Task: estimate the r²SCAN result for SnNb6S8 [P-3].
Answer: incompressibility 104 GPa

Task: estimate the r²SCAN result for YPt5Si [P4/mmm, tetragonal].
Answer: incompressibility 203 GPa

Task: estimate the r²SCAN result for CaSc2Au3 [P4/mmm, tetragonal].
Answer: incompressibility 89 GPa

Q: What does r²SCAN+rVV10 give for SrCaSn2As2 [P4mm, tetragonal]?
A: The incompressibility is 46 GPa.

Task: estimate the r²SCAN result for HfMn2Pd9 [P4/mmm, tetragonal].
Answer: incompressibility 169 GPa

Task: estimate the r²SCAN result for La4RhGa12 [Im-3m, cubic].
Answer: incompressibility 76 GPa

Task: estimate the r²SCAN result for Ca2Pd2Bi [Immm, orthorhombic].
Answer: incompressibility 66 GPa

Task: estimate the r²SCAN result for KTiS2 [R3m, rhombohedral].
Answer: incompressibility 58 GPa

Q: What does r²SCAN give for Zr3RhGa5 [P-62m, hexagonal]?
A: The incompressibility is 137 GPa.

Q: What does r²SCAN+U give for Cu2CoF6 [Cc, monoclinic]?
A: The incompressibility is 59 GPa.

Task: estimate the r²SCAN result for Cu7Ga [Fm-3m, cubic].
Answer: incompressibility 156 GPa

Q: What does r²SCAN+U+rVV10 give for K2WBr2Cl4 [I4/m, tetragonal]?
A: The incompressibility is 18 GPa.

Q: What does r²SCAN give for Ba3Ga2N4 [Pnna, orthorhombic]?
A: The incompressibility is 80 GPa.

Task: estimate the r²SCAN result for Li9Al4 [C2/m, monoclinic].
Answer: incompressibility 31 GPa

Task: estimate the r²SCAN result for B2 RhAl [Pm-3m, cubic].
Answer: incompressibility 216 GPa

Task: estimate the r²SCAN+rVV10 result for NbTe4 [P4/mcc, tetragonal].
Answer: incompressibility 42 GPa

Q: What does r²SCAN give for La3CuAl [C2/m]?
A: The incompressibility is 40 GPa.

Task: estimate the r²SCAN result for TaFeRu2 [Fm-3m, cubic].
Answer: incompressibility 254 GPa

Task: estimate the r²SCAN+rVV10 result for C8H8FNO [Cc, monoclinic].
Answer: incompressibility 13 GPa

Q: What does r²SCAN give for Ca3Al2As4 [Pnnm, orthorhombic]?
A: The incompressibility is 51 GPa.

Q: What does r²SCAN give for Y4SbS3 [Cmmm, orthorhombic]?
A: The incompressibility is 87 GPa.

Task: estimate the r²SCAN result for ZrCuGeAs [P4/nmm, tetragonal].
Answer: incompressibility 126 GPa

Task: estimate the r²SCAN result for YAu7Al5 [Imm2, orthorhombic].
Answer: incompressibility 111 GPa

Task: estimate the r²SCAN+U result for Rb2NiF6 [Fm-3m].
Answer: incompressibility 22 GPa